Calculated properties

Crystal & Case & Method & Remark & Isotropic component of the ¹⁷O hyperfine tensor [MHz] & Smallest-magnitude principal value of the ¹⁷O hyperfine tensor [MHz] & ¹⁷O hyperfine coupling Ayy (intermediate-magnitude principal value) [MHz] & Principal value of A(¹⁷O) with the largest magnitude [MHz] \\
\hline
low-density a-InGaZnO4 (ρ = 5.53 g/cm³) & O atom (neighbours Zn at 1.88 Å (which has 4 O), In at 2.07 Å (4 O), In at 2.18 Å (5 O); 3.01 Å from the defect) at an O vacancy with one H 2.6 Å away (charge 0; as H on metal; the missing O was bonded to 4 In; the metals nearest to the vacant site are In at 2.1 Å, In at 2.2 Å, In at 2.6 Å, In at 2.7 Å and Ga at 3.6 Å) & r2SCAN meta-GGA & not checked against measurements; a learned potential made the glass; this form is never the stable one in HSE06 & -27.4 & -16.3 & -16.7 & -49.1 \\